First-principles data

* a-GaZnO (Ga:Zn = 2:1), O atom (bonded to 2 Ga and 1 Zn; 2.72 Å from the defect) at an O vacancy holding one H (charge -1; as H on metal; the missing O was bonded to 2 Ga and 2 Zn; nearest metals Ga at 1.8 Å, Zn at 2.1 Å, Zn at 2.1 Å, Ga at 2.4 Å and Ga at 3.3 Å): LAK on r2SCAN geometries (remark: such values missed their lab check; a learned potential made the glass; metals trap two of the electrons; includes a lasting rearrangement of the glass) ¹⁷O quadrupole coupling C_Q (eQV_zz/h) 4.79 MHz
* amorphous InGaZnO4 of low density (4.75 g/cm³), O atom (bonded to 2 Ga and 1 Zn; to 1 Ga and 2 Zn without the defect; 2.49 Å from the defect) at an O vacancy (charge 0; the missing O was bonded to 2 In and 1 Ga; nearest metals Ga at 1.4 Å, In at 2.0 Å, In at 2.0 Å, Ga at 3.1 Å and Zn at 3.1 Å): LAK on r2SCAN geometries (remark: such values missed their lab check; a learned potential made the glass; the sign means little, as η is near 1) ¹⁷O quadrupole coupling C_Q (eQV_zz/h) -4.49 MHz
* a-InGaO (In:Ga = 1:5), O atom (bonded to 3 Ga; 2.56 Å from the defect) at interstitial H (charge -1; as H on metal; nearest metals Ga at 1.5 Å, Ga at 3.0 Å, Ga at 3.0 Å, Ga at 3.2 Å and Ga at 3.3 Å): r2SCAN meta-GGA (remark: such values missed their lab check; a learned potential made the glass; usually not the lowest form at this charge) ¹⁷O quadrupole coupling C_Q (eQV_zz/h) 5.45 MHz, quadrupolar asymmetry 0.56
* a-GaZnO (Ga:Zn = 5:1), O atom (bonded to 2 Ga and 1 Zn at 1.82 to 1.98 Å), defect-free, melt-quenched sample 8: r2SCAN meta-GGA (remark: such values missed their lab check; a learned potential made the glass) ¹⁷O quadrupole coupling C_Q (eQV_zz/h) 4.68 MHz, quadrupolar asymmetry 0.24
* a-InGaO (In:Ga = 2:1), O atom (bonded to 4 In; 3.37 Å from the defect) at an O vacancy (charge +2; the missing O was bonded to 2 In and 1 Ga; nearest metals Ga at 2.0 Å, In at 2.3 Å, In at 2.6 Å, Ga at 2.9 Å and Ga at 3.7 Å): HSE06 on r2SCAN geometries (remark: such values missed their lab check; a learned potential made the glass) ¹⁷O quadrupole coupling C_Q (eQV_zz/h) -2.77 MHz
* amorphous In-Ga-Zn-O (In:Ga:Zn = 2:3:1), O atom (bonded to 1 In and 2 Ga; 3.50 Å from the defect) at an O vacancy holding one H (charge +1; as H on metal; the missing O was bonded to 2 Ga and 1 Zn; nearest metals Ga at 1.7 Å, Ga at 1.7 Å, Zn at 2.6 Å, Ga at 3.5 Å and Zn at 3.5 Å): LAK on r2SCAN geometries (remark: such values missed their lab check; a learned potential made the glass; includes a lasting rearrangement of the glass) ¹⁷O quadrupole coupling C_Q (eQV_zz/h) -3.49 MHz
* a-InGaO (In:Ga = 1:2), O atom (bonded to 1 In and 3 Ga; 2.56 Å from the defect) at interstitial H (charge -1; as H on metal; nearest metals Ga at 1.7 Å, In at 1.9 Å, Ga at 3.0 Å, Ga at 3.3 Å and In at 3.3 Å): LAK on r2SCAN geometries (remark: such values missed their lab check; a learned potential made the glass; usually not the lowest form at this charge) ¹⁷O quadrupole coupling C_Q (eQV_zz/h) 1.22 MHz
* amorphous In-Ga-Zn oxide (In:Ga:Zn = 1:4:1), O atom (bonded to 2 Ga and 1 Zn; 3.99 Å from the defect) at an O vacancy holding one H (charge +1; as H on metal; the missing O was bonded to 3 Ga; nearest metals Ga at 1.8 Å, Ga at 2.0 Å, Ga at 2.5 Å, Ga at 3.4 Å and In at 3.6 Å): HSE06 on r2SCAN geometries (remark: such values missed their lab check; a learned potential made the glass) ¹⁷O quadrupole coupling C_Q (eQV_zz/h) 5.83 MHz
* amorphous In-Ga-Zn-O (In:Ga:Zn = 3:2:1), O atom (bonded to 3 In and 1 Ga at 2.02 to 2.35 Å), defect-free, melt-quenched sample 5: HSE06 on r2SCAN geometries (remark: such values missed their lab check; a learned potential made the glass; the sign means little, as η is near 1) ¹⁷O quadrupole coupling C_Q (eQV_zz/h) 3.33 MHz
* a-GaZnO (Ga:Zn = 1:2), O atom (bonded to 1 Ga and 3 Zn; 3.06 Å from the defect) at an O vacancy holding one H (charge -1; as H on metal; the missing O was bonded to 4 Zn; nearest metals Zn at 1.8 Å, Zn at 1.8 Å, Zn at 2.0 Å, Zn at 2.2 Å and Ga at 3.1 Å): r2SCAN meta-GGA (remark: such values missed their lab check; a learned potential made the glass; it may ionize in a larger cell; metals trap two of the electrons, and in HSE06 such forms are almost never as stable as charge +1) ¹⁷O quadrupole coupling C_Q (eQV_zz/h) -3.20 MHz, quadrupolar asymmetry 0.67
* a-InZnO (In:Zn = 5:1), O atom (bonded to 3 In and 1 Zn at 2.02 to 2.32 Å), defect-free, melt-quenched sample 5: HSE06 on r2SCAN geometries (remark: such values missed their lab check; a learned potential made the glass) ¹⁷O quadrupole coupling C_Q (eQV_zz/h) -1.84 MHz
* a-InGaO (In:Ga = 3:1), O atom (bonded to 3 In; 3.68 Å from the defect) at an O vacancy (charge +2; the missing O was bonded to 4 In; nearest metals In at 2.2 Å, In at 2.4 Å, In at 2.7 Å, In at 2.7 Å and In at 3.3 Å): LAK on r2SCAN geometries (remark: such values missed their lab check; a learned potential made the glass; includes a lasting rearrangement of the glass) ¹⁷O quadrupole coupling C_Q (eQV_zz/h) 5.70 MHz